Simulation summary

r²SCAN gives N on O's site next to interstitial Zn in wurtzite ZnO [P63mc] (charge +1, C1 symmetry, local vibrational mode: the 2nd highest of 3 found about its light atoms) (remark: may lie within the host's longitudinal optical band) a mode kinetic energy fraction on the defect N of 0.60, a kinetic energy fraction of the mode localized on a Zn neighbor at 1.96 Å from the defect N of 0.02 and an angle of the mode eigenvector to the crystallographic c axis at the defect's nitrogen atom of 80 degrees. r²SCAN gives the Si_{La}-Va_{La} complex in hexagonal lanthana [P-3m1] (charge -2, C1 but nearly Cs symmetry, local vibrational mode: the 2nd highest of 5, mainly a stretch of O-Si) a fraction of the mode's kinetic energy on one O atom 1.65 Å from the defect Si atom of 0.50, a mode kinetic energy fraction on the defect Si of 0.30, a fraction of the mode's kinetic energy on one O atom 1.64 Å from the defect Si atom of 0.16 and an angle of the mode eigenvector to the crystallographic c axis at the defect's silicon atom of 39 degrees. r²SCAN predicts that the Va_{In}-H_{i} complex in CuAu-I ordered In0.5Ga0.5As (In and Ga in alternate (001) planes (the real alloy is mostly random), charge -1, Cs symmetry, local vibrational mode: the 2nd highest of 3, a bend or wag of H across its bond to As) has a mode kinetic energy fraction on the defect H of 0.97 and an angle of the mode eigenvector to the crystallographic c axis at the defect's hydrogen atom of 89 degrees. r²SCAN predicts that the Be_{Ga}-Fe_{Ga} complex in monoclinic gallium(III) oxide (charge 0, at a 6-fold site of Ga and a 4-fold site of Ga, C1 symmetry, local vibrational mode: the 2nd highest of 2) (remark: may lie within the host's longitudinal optical band) has a mode kinetic energy fraction on the defect Be of 0.50, a kinetic energy distribution (KED) fraction for the more strongly contributing of 2 O atoms located 1.58 Å from the defect Be of 0.08, a mode kinetic energy fraction on O at 1.58 Å from the defect Be atom (lower value of 2 such neighbors) of 0.07 and a fraction of the mode's kinetic energy on one O atom 1.63 Å from the defect Be atom of 0.07. r²SCAN predicts that the Be_{Ga}-Si_{Ga} complex in gallium nitride (GaN) (charge 0, Cs symmetry, local vibrational mode: the 6th highest of 9, in a phonon gap) has a mode kinetic energy fraction on the defect Be of 0.27, a kinetic energy distribution (KED) fraction for the more strongly contributing of 2 N atoms located 1.80 Å from the defect Be of 0.23, a mode kinetic energy fraction on N at 1.80 Å from the defect Be atom (lower value of 2 such neighbors) of 0.21, a fraction of the mode's kinetic energy on one N atom 1.76 Å from the defect Si atom of 0.04, a fraction of the mode's kinetic energy on one N atom 1.77 Å from the defect Be atom of 0.04 and an angle of the mode eigenvector to the crystallographic c axis at the defect's beryllium atom of 82 degrees. r²SCAN gives the Si_{C}-Si_{C} complex in 4H-silicon carbide [P63mc] (4H polytype, charge +1, Cs symmetry, local vibrational mode: the 3rd highest of 3, in a phonon gap) a fraction of the mode's kinetic energy on a Si atom 2.16 Å from the defect Si (smaller fraction of 2 such atoms) of 0.06. r²SCAN predicts that the Mg_{In}-Si_{In} complex in bixbyite indium(III) oxide (charge 0, C1 symmetry, local vibrational mode: the highest of 6 found about its light atoms, mainly a stretch of O-Si) (remark: the structure may be metastable in r2SCAN; further local modes may be missing) has a mode kinetic energy fraction on the defect Si of 0.47, a fraction of the mode's kinetic energy on one O atom 1.67 Å from the defect Si atom of 0.34, a fraction of the mode's kinetic energy on one O atom 1.69 Å from the defect Si atom of 0.07, a fraction of the mode's kinetic energy on one O atom 1.70 Å from the defect Si atom of 0.04 and an angle of the mode eigenvector to a ⟨111⟩ axis at the defect's silicon atom of 13 degrees. r²SCAN gives the N_{S}-P_{S} complex in 2H-molybdenum disulphide [P63/mmc] (2H polytype, at the measured lattice, charge 0, C3v symmetry, local vibrational mode: the 2nd highest of 2) (remark: the structure may be metastable in r2SCAN) a mode kinetic energy fraction on the defect N of 0.70, a mode kinetic energy fraction on the defect P of 0.08, a largest single-atom fractional contribution to the mode kinetic energy among the 3 Mo neighbors 2.00 Å away from the N of the defect of 0.05, a mode KE fraction on one Mo at 2.00 Å from defect N (2nd highest of 3 values) of 0.05, a 3rd largest fractional contribution to the mode kinetic energy among the 3 Mo neighbors 2.00 Å away from the N of the defect of 0.05 and an angle of the mode eigenvector to the crystallographic c axis at the defect's nitrogen atom of 1 degrees. r²SCAN predicts that the Ge_{Zr}-Si_{Zr} complex in monoclinic zirconium dioxide [P21/c] (charge -2, C1 symmetry, local vibrational mode: the 3rd highest of 3, mainly a stretch of O-Si) (remark: the structure may be metastable in r2SCAN) has a fraction of the mode's kinetic energy on one O atom 1.65 Å from the defect Si atom of 0.59, a mode kinetic energy fraction on the defect Si of 0.21, a fraction of the mode's kinetic energy on one O atom 1.64 Å from the defect Si atom of 0.09 and a fraction of the mode's kinetic energy on one O atom 1.68 Å from the defect Si atom of 0.06. r²SCAN predicts that the Be_{Al}-Va_{As} complex in aluminum arsenide (AlAs) (charge -1, Cs symmetry, local vibrational mode: the 3rd highest of 3, in a phonon gap) has a mode kinetic energy fraction on the defect Be of 0.79 and an angle of the mode eigenvector to a ⟨111⟩ axis at the defect's beryllium atom of 0 degrees. r²SCAN predicts that the N_{Se}-N_{Se} complex in 2H-tungsten diselenide (2H polytype, at the measured lattice, charge 0, Cs symmetry, local vibrational mode: the highest of 8, shared by the defect's N and N) has a mode kinetic energy fraction on the second of the defect's two N atoms of 0.69, a mode kinetic energy fraction on one of the two defect N atoms of 0.28 and an angle of the mode eigenvector to the crystallographic c axis at the second of the defect's two nitrogen atoms of 75 degrees. r²SCAN predicts that the Be_{Ga}-S_{As} complex in gallium arsenide (GaAs) (charge 0, C3v symmetry, local vibrational mode: the 2nd highest of 2) has a mode kinetic energy fraction on the defect Be of 0.87, a fraction of the mode's kinetic energy on an As atom 2.30 Å from the defect's Be (largest fraction among 3 such atoms) of 0.03, a kinetic energy distribution (KED) fraction for the 2nd most contributing of 3 As atoms located 2.30 Å from the defect Be of 0.03, a fraction of the mode's kinetic energy on an As atom 2.30 Å from the defect's Be (3rd largest fraction among 3 such atoms) of 0.03 and an angle of the mode eigenvector to a ⟨111⟩ axis at the defect's beryllium atom of 0 degrees. r²SCAN gives the Be_{In}-O_{P} complex in indium phosphide (InP) (charge 0, C3v symmetry, local vibrational mode: the 4th highest of 8, mostly of atoms other than the defect's Be and O) (remark: may lie within the host's longitudinal optical band) a largest single-atom fractional contribution to the mode kinetic energy among the 3 P neighbors 2.17 Å away from the Be of the defect of 0.17, a mode KE fraction on one P at 2.17 Å from defect Be (2nd highest of 3 values) of 0.17, a 3rd largest fractional contribution to the mode kinetic energy among the 3 P neighbors 2.17 Å away from the Be of the defect of 0.17 and a mode kinetic energy fraction on the defect Be of 0.03. r²SCAN predicts that the Ga_{Al}-O_{i} complex in sapphire (aluminum oxide) (charge +1, C1 symmetry, local vibrational mode: the only one, mainly a stretch of O-O) has a modal KE fraction (O neighbor, 1.35 Å from defect O) of 0.49, a mode kinetic energy fraction on the defect O of 0.47 and an angle of the mode eigenvector to the crystallographic c axis at the defect's oxygen atom of 80 degrees. r²SCAN predicts that the Y_{Ca}-H_{i} complex in calcium fluoride (CaF2) [Fm-3m] (charge 0, C4v symmetry, local vibrational mode: the 2nd highest of 3, 2-fold degenerate) has a mode kinetic energy fraction on the defect H of 0.95. r²SCAN predicts that the Ca_{Hf}-S_{O} complex in baddeleyite-type hafnia (charge +4, at a 3-fold site of O, C1 symmetry, local vibrational mode: the 3rd highest of 3) (remark: the structure may be metastable in r2SCAN; may lie within the host's longitudinal optical band) has a mode kinetic energy fraction on the defect S of 0.32, a kinetic energy distribution (KED) fraction for the more strongly contributing of 2 O atoms located 1.57 Å from the defect S of 0.27, a mode kinetic energy fraction on O at 1.57 Å from the defect S atom (lower value of 2 such neighbors) of 0.14 and a fraction of the mode's kinetic energy on one O atom 1.55 Å from the defect S atom of 0.08. r²SCAN gives the N_{O}-Si_{Y} complex in cubic yttria (charge +2, C1 symmetry, local vibrational mode: the 5th highest of 5, mainly a stretch of O-N) (remark: may lie within the host's longitudinal optical band) a fraction of the mode's kinetic energy on one O atom 1.60 Å from the defect N atom of 0.52, a mode kinetic energy fraction on the defect N of 0.40, a mode kinetic energy fraction on the defect Si of 0.02 and an angle of the mode eigenvector to a ⟨100⟩ axis at the defect's nitrogen atom of 15 degrees. r²SCAN gives the B_{Ge}-Va_{Si} complex in zinc-blende Si0.5Ge0.5 (an ordered alloy, charge -1, C3v symmetry, local vibrational mode: the 2nd highest of 3, in a phonon gap) (remark: the ground state's spin is unsure; another spin is lower in r2SCAN) a mode kinetic energy fraction on the defect B of 0.40, a largest single-atom fractional contribution to the mode kinetic energy among the 3 Si neighbors 2.03 Å away from the B of the defect of 0.12, a mode KE fraction on one Si at 2.03 Å from defect B (2nd highest of 3 values) of 0.11, a 3rd largest fractional contribution to the mode kinetic energy among the 3 Si neighbors 2.03 Å away from the B of the defect of 0.11, a mode kinetic energy fraction on the top contributor of 3 nearby Ge atoms of 0.07 and a fractional contribution of a nearby germanium atom to the kinetic energy of the mode (2nd highest of 3 such contributions) of 0.06. r²SCAN predicts that the B_{Mg}-B_{Mg} complex in magnesium oxide (MgO) (charge +2, Ci symmetry, local vibrational mode: the 6th highest of 8, mostly of atoms other than the defect's B and B) has a kinetic energy distribution (KED) fraction for the more strongly contributing of 2 O atoms located 1.42 Å from the defect B of 0.18, a mode kinetic energy fraction on O at 1.42 Å from the defect B atom (lower value of 2 such neighbors) of 0.17, a kinetic energy distribution (KED) fraction for the more strongly contributing of 2 O atoms located 1.41 Å from the defect B of 0.16, a mode kinetic energy fraction on O at 1.41 Å from the defect B atom (lower value of 2 such neighbors) of 0.15, a kinetic energy distribution (KED) fraction for the more strongly contributing of 2 O atoms located 1.38 Å from the defect B of 0.14 and a mode kinetic energy fraction on O at 1.38 Å from the defect B atom (lower value of 2 such neighbors) of 0.13. r²SCAN predicts that the Cd_{Ga}-Si_{Ga} complex in gallium phosphide (GaP) (charge 0, Cs symmetry, local vibrational mode: the 2nd highest of 3) has a mode kinetic energy fraction on the defect Si of 0.54, a kinetic energy fraction of the mode localized on a P neighbor at 2.28 Å from the defect Si of 0.27, a fraction of the mode's kinetic energy on a P atom 2.30 Å from the defect's Si atom (larger fraction of 2 such atoms) of 0.07, a fraction of the mode's kinetic energy on a P atom 2.30 Å from the defect's Si atom (smaller fraction of 2 such atoms) of 0.07 and an angle of the mode eigenvector to a ⟨111⟩ axis at the defect's silicon atom of 26 degrees. r²SCAN predicts that Na on Cu's site next to interstitial H in Cu2O [Pn-3m] (charge +1, C1 symmetry, local vibrational mode: the 4th highest of 6, mostly of atoms other than the defect's H, in a phonon gap) (remark: the structure may be metastable in r2SCAN) has a fraction of the mode's kinetic energy on one O atom 0.98 Å from the defect H atom of 0.68, a mode kinetic energy fraction on the defect H of 0.08 and a fraction of the mode's kinetic energy on a nearby Cu atom of 0.06. r²SCAN gives the N_{O}-H_{i} complex in rutile tin dioxide [P42/mnm] (charge 0, Cs symmetry, local vibrational mode: the 4th highest of 4, in a phonon gap) a mode kinetic energy fraction on the defect N of 0.61, a mode kinetic energy fraction on the defect H of 0.04, a fraction of the mode's kinetic energy on a Sn atom 2.11 Å from the defect's N atom (larger fraction of 2 such atoms) of 0.03, a fraction of the mode's kinetic energy on a Sn atom 2.11 Å from the defect's N atom (smaller fraction of 2 such atoms) of 0.03, a kinetic energy fraction of the mode localized on a Sn neighbor at 2.10 Å from the defect N of 0.02 and an angle of the mode eigenvector to the crystallographic c axis at the defect's nitrogen atom of 90 degrees. r²SCAN gives the Al_{Ge}-Si_{Ge} complex in α-quartz germania [P3121] (charge -1, C1 symmetry, local vibrational mode: the 6th highest of 11, in a phonon gap) (remark: may lie within the host's longitudinal optical band) a mode kinetic energy fraction on the defect Si of 0.27, a kinetic energy distribution (KED) fraction for the more strongly contributing of 2 O atoms located 1.64 Å from the defect Si of 0.18, a mode kinetic energy fraction on O at 1.64 Å from the defect Si atom (lower value of 2 such neighbors) of 0.10, a mode kinetic energy fraction on the defect Al of 0.10, a fraction of the mode's kinetic energy on a nearby Ge atom of 0.09 and a kinetic energy distribution (KED) fraction for the more strongly contributing of 2 O atoms located 1.75 Å from the defect Al of 0.04. r²SCAN predicts that the Al_{Zn}-Va_{Te} complex in zinc telluride (ZnTe) (charge +1, Cs symmetry, local vibrational mode: the 3rd highest of 4) (remark: the structure may be metastable in r2SCAN) has a mode kinetic energy fraction on the defect Al of 0.82, a fraction of the mode's kinetic energy on a Te atom 2.70 Å from the defect's Al atom (larger fraction of 2 such atoms) of 0.05, a fraction of the mode's kinetic energy on a Te atom 2.70 Å from the defect's Al atom (smaller fraction of 2 such atoms) of 0.05 and an angle of the mode eigenvector to a ⟨100⟩ axis at the defect's aluminum atom of 6 degrees. r²SCAN predicts that the N_{O}-Va_{Al} complex in rhombohedral LAO (charge +2, C1 symmetry, local vibrational mode: the 3rd highest of 3 found about its light atoms) has a fraction of the mode's kinetic energy on one O atom 1.27 Å from the defect N atom of 0.41, a fraction of the mode's kinetic energy on one O atom 1.26 Å from the defect N atom of 0.40 and a mode kinetic energy fraction on the defect N of 0.17. r²SCAN predicts that the B_{Si}-P_{Si} complex in hafnium silicate (HfSiO4) [I41/amd] (charge 0, Cs symmetry, local vibrational mode: the 6th highest of 6, mostly of atoms other than the defect's P and B, in a phonon gap) has a fraction of the mode's kinetic energy on an O atom 1.51 Å from the defect's B (largest fraction among 4 such atoms) of 0.24, a kinetic energy distribution (KED) fraction for the 2nd most contributing of 4 O atoms located 1.51 Å from the defect B of 0.21, a fraction of the mode's kinetic energy on an O atom 1.51 Å from the defect's B (3rd largest fraction among 4 such atoms) of 0.21 and a proportion of the mode's vibrational kinetic energy localized on one O neighbor 1.51 Å from the B of the defect (4th highest of 4 such neighbors) of 0.18. r²SCAN gives Si on Hf's site next to Si on Hf's site in HfZrO4 [Pc] (polar orthorhombic phase, Hf and Zr in alternate (001) planes, charge 0, C1 symmetry, local vibrational mode: the 3rd highest of 3 found about its light atoms, mostly of atoms other than the defect's Si and Si) (remark: may lie within the host's longitudinal optical band) a fraction of the mode's kinetic energy on one O atom 1.86 Å from the defect Si atom of 0.19, a fraction of the mode's kinetic energy on one O atom 1.77 Å from the defect Si atom of 0.18, a fraction of the mode's kinetic energy on one O atom 1.71 Å from the defect Si atom of 0.16, a fraction of the mode's kinetic energy on a nearby O atom of 0.11, a fraction of the mode's kinetic energy on one O atom 1.70 Å from the defect Si atom of 0.05 and a fractional contribution to the mode's kinetic energy from the defect silicon atom whose nearest oxygen neighbour is closer of 0.03. r²SCAN predicts that the point defect P_{Se} in zinc selenide (ZnSe) (charge -1, Td symmetry, local vibrational mode: the only one, 3-fold degenerate) has a mode kinetic energy fraction on the defect P of 0.79, a largest single-atom fractional contribution to the mode kinetic energy among the 4 Zn neighbors 2.29 Å away from the P of the defect of 0.05, a mode KE fraction on one Zn at 2.29 Å from defect P (2nd highest of 4 values) of 0.05, a 3rd largest fractional contribution to the mode kinetic energy among the 4 Zn neighbors 2.29 Å away from the P of the defect of 0.05 and a 4th highest kinetic energy distribution (KED) fraction among the 4 zinc atoms 2.29 Å from the defect's phosphorus of 0.05. r²SCAN gives the B_{Si}-Fe_{i} complex in silicon (Si) (charge +1, Cs but nearly C3v symmetry, local vibrational mode: the 2nd highest of 2) a mode kinetic energy fraction on the defect B of 0.69, a kinetic energy fraction of the mode localized on a Si neighbor at 2.12 Å from the defect B of 0.15, a fraction of the mode's kinetic energy on a Si atom 2.15 Å from the defect's B atom (larger fraction of 2 such atoms) of 0.04, a fraction of the mode's kinetic energy on a Si atom 2.15 Å from the defect's B atom (smaller fraction of 2 such atoms) of 0.04 and an angle of the mode eigenvector to a ⟨111⟩ axis at the defect's boron atom of 25 degrees. r²SCAN predicts that the B_{Ge}-N_{Ge} complex in germanium (Ge) (at the measured lattice, charge 0, C3v symmetry, local vibrational mode: the highest of 3, 2-fold degenerate) has a mode kinetic energy fraction on the defect B of 0.92, a largest single-atom fractional contribution to the mode kinetic energy among the 3 Ge neighbors 2.08 Å away from the B of the defect of 0.03, a mode KE fraction on one Ge at 2.08 Å from defect B (2nd highest of 3 values) of 0.03 and a 3rd largest fractional contribution to the mode kinetic energy among the 3 Ge neighbors 2.08 Å away from the B of the defect of 0.03.